CoY [Cmcm], uniaxially strained by -3% along [100]
functional: PBEsol+DMFT
max. long-lived d moment (PM state): 0.248 μ_B
maximum short-time (τ = 0) d-shell moment: 1.453 μ_B
QP mass enhancement: 1.408

Ca4NiSe6 [R-3c]
functional: DFT-PBEsol
ΔHf: -1.41 eV per atom

VS₂ (vanadium disulfide) [P6̄m2]
functional: rev-vdW-DF2
average volume per atom: 17.5 Å³/atom

W8Pt [I4/mmm]
functional: DFT-PBEsol
ΔHf: 0.10 eV per atom

C₄H₁₆B₅NO₁₁ [P1]
functional: r²SCAN+D3(BJ)
remark: doubtful: the cell isn't fully relaxed
average electron effective mass: 0.71 mₑ

Al₅Rh₄Ta [P4/mmm]
functional: DFT-HSE06
DOS within ~0.2 eV of EF: 0.210 states/eV per atom

C₆HF₅O [Cc], ε = -3% along [100], all other strain components zero
functional: r²SCAN+D3(BJ)
average electron effective mass: 0.64 mₑ

Rb₂GeSb₂ [Ibam]
functional: DFT-HSE06
compression modulus: 16 GPa

AlIn₃NAs₃ [P3m1], +2.4% (0001) biaxial strain
functional: DFT-HSE06
energy difference ΔE with respect to the unstrained lattice: 12.10 meV per atom
average in-plane stress (tensile positive): 3.266 GPa

SnTiTeS₃, sheet, same cell size and shape as ZrSnTeS₃
functional: rev-vdW-DF2
remark: doubtful
work function φ: 5.98 eV

Ge₃Sn₂SiN₈ [Pm]
functional: SCAN
average electron effective mass: 0.24 mₑ

2H-WSSe
functional: r²SCAN+rVV10
average volume per atom: 19.2 Å³/atom

MgSb4O8 [P-1]
functional: DFT (LDA)
calculated VBM–CBM gap: 1.77 eV

Cd4SnS3Te2 [R3m]
functional: r²SCAN+rVV10
average volume per atom: 23.8 Å³/atom

ordered ScSe₀.₂S₀.₈ [Immm], uniaxially strained by -1% along [100]
functional: HSEsol
calculated VBM–CBM gap: 0.00 eV

TlNaBr₂Cl₂ [Cm]
functional: HSE06+D3
calculated minimum direct energy gap: 2.871 eV